PBE0-D3(BJ) predicts that the gas-phase reaction TaCl4(NSi2H6) → TaCl4 + NSi2H6 (NSi2H6: disilylamido) (remark: not checked against measurements) has a bond dissociation enthalpy, ΔH_298 of 363.7 kJ/mol and a reaction entropy change at 298 K, 1 bar of 211 J/(mol K). ωB97M-V//r2SCAN+rVV10 gives the reaction OH* + MeSO3H → O3SMe* + H2O (surface group's replacement) on amorphous SiO2 with an areal OH density of 4.1 groups/nm² (1.45 nm² cell) (remark: not checked against measurements; one patch of a glass that a learned potential made) an adsorption energy before reaction (negative if bound) of -1.13 eV, an E_rxn (separated products vs. separated reactants) of -0.41 eV, an energy change from the separated reactants to the separated products, at the energetically preferred site found of -0.50 eV, a reaction energy excluding product desorption (separated reactants to adsorbed products) of -0.92 eV and a desorption energy of the gaseous product of 0.51 eV.